When Ti₄Y₂O₁₁ in C2/c, no. 15 is calculated with r²SCAN+SOC, the energy separation of the spin-split valence bands is 0.00 meV, the valence-band spin-splitting constant is 0.00 eV Å, the spin-orbit-induced spin splitting in the conduction band is 0.00 meV and the conduction band spin splitting parameter αc is 0.00 eV Å. We ran r²SCAN+SOC on Zn₂NaK₃F₈ in P-3m1, no. 164 and found that its energy separation of the spin-split valence bands is 0.00 meV, its valence-band spin-splitting constant is 0.00 eV Å, its spin-orbit-induced spin splitting in the conduction band is 0.00 meV and its conduction band spin splitting parameter αc is 0.00 eV Å. We ran r²SCAN+SOC on Zn₂GeSiN₄ in P2₁, no. 4 and found that its energy separation of the spin-split valence bands is 0.00 meV and its spin-orbit-induced spin splitting in the conduction band is 0.00 meV. When pseudowollastonite-type BaGeO₃ is calculated with r²SCAN+SOC, the energy separation of the spin-split valence bands is 0.00 meV, the valence-band spin-splitting constant is 0.00 eV Å, the spin-orbit-induced spin splitting in the conduction band is 0.00 meV and the conduction band spin splitting parameter αc is 0.00 eV Å. When LiBNH5 in Pbca is calculated with r²SCAN+SOC, the energy separation of the spin-split valence bands is 0.00 meV, the valence-band spin-splitting constant is 0.00 eV Å, the spin-orbit-induced spin splitting in the conduction band is 0.00 meV and the conduction band spin splitting parameter αc is 0.00 eV Å. When SrBiBS4 in C2/m is calculated with r²SCAN+SOC, the energy separation of the spin-split valence bands is 0.00 meV, the valence-band spin-splitting constant is 0.00 eV Å, the spin-orbit-induced spin splitting in the conduction band is 0.00 meV and the conduction band spin splitting parameter αc is 0.00 eV Å. When smithite (AgAsS₂) is calculated with r²SCAN+SOC, the energy separation of the spin-split valence bands is 0.00 meV, the valence-band spin-splitting constant is 0.00 eV Å, the spin-orbit-induced spin splitting in the conduction band is 0.00 meV and the conduction band spin splitting parameter αc is 0.00 eV Å. We ran r²SCAN+SOC on PbLi₂GeO₄ in Pmn2₁, no. 31 and found that its energy separation of the spin-split valence bands is 10 meV and its spin-orbit-induced spin splitting in the conduction band is 330 meV. When C₁₇H₁₂N₂O₄ in P-1, no. 2 is calculated with r²SCAN+SOC, the energy separation of the spin-split valence bands is 0.00 meV, the valence-band spin-splitting constant is 0.00 eV Å, the spin-orbit-induced spin splitting in the conduction band is 0.00 meV and the conduction band spin splitting parameter αc is 0.00 eV Å. We ran r²SCAN+SOC on AlCuGeS₄ in I-4, no. 82 and found that its energy separation of the spin-split valence bands is 0.00 meV, its valence-band spin-splitting constant is 0.05 eV Å and its spin-orbit-induced spin splitting in the conduction band is 0.00 meV. We ran r²SCAN+SOC on Y₂CeCs₂S₆ in C2/m, no. 12 and found that its energy separation of the spin-split valence bands is 0.00 meV, its valence-band spin-splitting constant is 0.00 eV Å, its spin-orbit-induced spin splitting in the conduction band is 0.00 meV and its conduction band spin splitting parameter αc is 0.00 eV Å. When C18H14O in P21 is calculated with r²SCAN+SOC, the energy separation of the spin-split valence bands is 0.00 meV and the spin-orbit-induced spin splitting in the conduction band is 0.00 meV. We ran r²SCAN+SOC on Ga₂Cs₄Se₅ in P-1, no. 2 and found that its energy separation of the spin-split valence bands is 0.00 meV, its valence-band spin-splitting constant is 0.00 eV Å, its spin-orbit-induced spin splitting in the conduction band is 0.00 meV and its conduction band spin splitting parameter αc is 0.00 eV Å. We ran r²SCAN+SOC on TaInBi₂O₇ in Imma, no. 74 and found that its energy separation of the spin-split valence bands is 0.00 meV, its valence-band spin-splitting constant is 0.00 eV Å, its spin-orbit-induced spin splitting in the conduction band is 0.00 meV and its conduction band spin splitting parameter αc is 0.00 eV Å. We ran r²SCAN+SOC on Hf2(AsO4)2(SO4) in Cc and found that its energy separation of the spin-split valence bands is 0.00 meV and its spin-orbit-induced spin splitting in the conduction band is 0.00 meV. We ran r²SCAN+SOC on Ra3In4O9 in R-3m and found that its energy separation of the spin-split valence bands is 0.00 meV, its valence-band spin-splitting constant is 0.00 eV Å, its spin-orbit-induced spin splitting in the conduction band is 0.00 meV and its conduction band spin splitting parameter αc is 0.00 eV Å. When Ga₂TeS₂ in Cc, no. 9 is calculated with r²SCAN+SOC, the energy separation of the spin-split valence bands is 8 meV, the valence-band spin-splitting constant is 0.28 eV Å, the spin-orbit-induced spin splitting in the conduction band is 10 meV and the conduction band spin splitting parameter αc is 0.38 eV Å. We ran r²SCAN+SOC on MgTlCsBr₆ in P312, no. 149 and found that its energy separation of the spin-split valence bands is 5 meV, its spin-orbit-induced spin splitting in the conduction band is 0.00 meV and its conduction band spin splitting parameter αc is 0.06 eV Å. We ran r²SCAN+SOC on PtPbF₆ in R-3m, no. 166 and found that its energy separation of the spin-split valence bands is 0.00 meV, its valence-band spin-splitting constant is 0.00 eV Å, its spin-orbit-induced spin splitting in the conduction band is 0.00 meV and its conduction band spin splitting parameter αc is 0.00 eV Å. When tetragonal NbYO₄ in I4₁/a, no. 88 is calculated with r²SCAN+SOC, the energy separation of the spin-split valence bands is 0.00 meV, the valence-band spin-splitting constant is 0.00 eV Å, the spin-orbit-induced spin splitting in the conduction band is 0.00 meV and the conduction band spin splitting parameter αc is 0.00 eV Å. We ran r²SCAN+SOC on TlYZnS3 in Cmcm and found that its energy separation of the spin-split valence bands is 0.00 meV, its valence-band spin-splitting constant is 0.00 eV Å, its spin-orbit-induced spin splitting in the conduction band is 0.00 meV and its conduction band spin splitting parameter αc is 0.00 eV Å. We ran r²SCAN+SOC on GaIn₂Ag₃Se₆ in C2, no. 5 and found that its energy separation of the spin-split valence bands is 13 meV, its valence-band spin-splitting constant is 0.31 eV Å, its spin-orbit-induced spin splitting in the conduction band is 0.00 meV and its conduction band spin splitting parameter αc is 0.11 eV Å. When Pb₂SCl₂ in P-3m1, no. 164 is calculated with r²SCAN+SOC, the energy separation of the spin-split valence bands is 0.00 meV, the valence-band spin-splitting constant is 0.00 eV Å, the spin-orbit-induced spin splitting in the conduction band is 0.00 meV and the conduction band spin splitting parameter αc is 0.00 eV Å. We ran r²SCAN+SOC on RbNaAgH3 in P21/m and found that its energy separation of the spin-split valence bands is 0.00 meV, its valence-band spin-splitting constant is 0.00 eV Å, its spin-orbit-induced spin splitting in the conduction band is 0.00 meV and its conduction band spin splitting parameter αc is 0.00 eV Å. When zircon-type VLuO₄ is calculated with r²SCAN+SOC, the energy separation of the spin-split valence bands is 0.00 meV, the valence-band spin-splitting constant is 0.00 eV Å, the spin-orbit-induced spin splitting in the conduction band is 0.00 meV and the conduction band spin splitting parameter αc is 0.00 eV Å. When Mg2TeS4 in Fdd2 is calculated with r²SCAN+SOC, the energy separation of the spin-split valence bands is 0.00 meV and the spin-orbit-induced spin splitting in the conduction band is 300 meV. When Rb6H5Cl in C2/m is calculated with r²SCAN+SOC, the energy separation of the spin-split valence bands is 0.00 meV, the valence-band spin-splitting constant is 0.00 eV Å, the spin-orbit-induced spin splitting in the conduction band is 0.00 meV and the conduction band spin splitting parameter αc is 0.00 eV Å. When ScZnKCl₆ in P-31c, no. 163 is calculated with r²SCAN+SOC, the energy separation of the spin-split valence bands is 0.00 meV, the valence-band spin-splitting constant is 0.00 eV Å, the spin-orbit-induced spin splitting in the conduction band is 0.00 meV and the conduction band spin splitting parameter αc is 0.00 eV Å. When Y3Au3Bi4 in I-43d is calculated with r²SCAN+SOC, the energy separation of the spin-split valence bands is 10 meV and the spin-orbit-induced spin splitting in the conduction band is 0.00 meV. When Sr₃As₂ in I-42d, no. 122 is calculated with r²SCAN+SOC, the energy separation of the spin-split valence bands is 0.00 meV and the spin-orbit-induced spin splitting in the conduction band is 0.00 meV. We ran r²SCAN+SOC on Ca₄Sb₂S in I-42d, no. 122 and found that its energy separation of the spin-split valence bands is 0.00 meV and its spin-orbit-induced spin splitting in the conduction band is 0.00 meV. We ran r²SCAN+SOC on PdBa₂O₃ in Immm, no. 71 and found that its energy separation of the spin-split valence bands is 0.00 meV, its valence-band spin-splitting constant is 0.00 eV Å, its spin-orbit-induced spin splitting in the conduction band is 0.00 meV and its conduction band spin splitting parameter αc is 0.00 eV Å.